Simulation summary

| formula | symmetry | experiment | method | computed energy band gap [eV] |
|---|---|---|---|---|
| Pa2Se4Br | Ima2, no. 46 | - | hybrid DFT (HSE06) | 1.20 |
| lanthanum platinum phosphide (LaPt3P) | I4mm, no. 107 | LaPt3P (antiperovskite-based tetragonal, P4/nmm): band gap 0 eV (a metal, no gap) | hybrid DFT (HSE06) | 0.00 |
| Rh2Se3 | Pbcn | - | hybrid DFT (HSE06) | 0.24 |
| Rb2IBr3 | P42/nmc | - | hybrid DFT (HSE06) | 2.19 |
| lanthanum gold tin sulfide (La3AuSnS7) | P6_3, no. 173 | - | hybrid DFT (HSE06) | 2.80 |
| Au6Ba2GeSb | C2/m, no. 12 | - | DFT (r2SCAN) | 0.00 |
| RbLi2MoBr8 | P-1 | - | hybrid DFT (HSE06) | 0.28 |
| Ti8RhCu3 | P4/mmm | - | DFT (r2SCAN) | 0.00 |